Calculated properties

Compound; System; Method; Remark; net number of Co atoms deposited per unit area per cycle at 200 °C [atoms/nm²]; net number of Si atoms deposited per unit area per cycle at 200 °C [atoms/nm²]; net number of Co atoms deposited per unit area per cycle at 300 °C [atoms/nm²]; net number of Si atoms deposited per unit area per cycle at 300 °C [atoms/nm²]; net number of Co atoms deposited per unit area per cycle at 400 °C [atoms/nm²]; net number of Si atoms deposited per unit area per cycle at 400 °C [atoms/nm²]
thermal ALD of CoSi2 on Co/Si-terminated CoSi2(110) from Co(acac)3, then Si2H6; doses: 10 Pa for 2 s then 100 Pa for 10 s, with 5 s purges, acac: acetylacetonate; a mean-field microkinetic model on RPBE//rev-vdW-DF2 (worse than guessing on published processes); "this model missed its lab check; the model has no sink for the precursor's carbon, so any that stays limits growth; no growth of CoSi2; that may be false, as this functional puts deposition too far uphill"; 0.00; 0.00; 0.00; 0.00; 0.00; 0.00